Computed values

At the DFT-PBEsol level, Y<sub>2</sub>ScPt<sub>6</sub>Pd<sub>3</sub> [C2/m] (-1.5% biaxial strain in the (010) plane) shows a volume of 16.0 Å³/atom. According to DFT-r2SCAN, PtPdAgIn [Pmmm] has a volume of 16.6 Å³/atom. According to DFT (LDA), TeBiI [P3m1] has a volume of 36.2 Å³/atom. At the AM05 level, MoAgNi<sub>2</sub> [I-4m2] shows a volume of 12.9 Å³/atom. According to DFT-HSE06, NbNi<sub>2</sub> [Fd-3m] has a volume of 12.6 Å³/atom. At the DFT-r2SCAN level, CoCrN<sub>2</sub> [P6<sub>3</sub>mc] shows a volume of 8.4 Å³/atom. According to DFT-PBEsol, YZr<sub>2</sub> [R-3m] has a volume of 24.8 Å³/atom. At the DFT-PBEsol level, Al<sub>2</sub>SSe<sub>2</sub> [Cc] (-2% biaxial strain in the (010) plane) shows a volume of 22.9 Å³/atom.